{"formula": "extra zinc atom in a bond-switched, ordinary-density glassy SiO2 model", "case": "charge state 0, averaged over the lowest-energy site in each cell", "xc": "DFT (r2SCAN)", "remark": "this method missed its lab check; the glass is a bond-switching model", "d_NN of Zn [Å]": 3.22}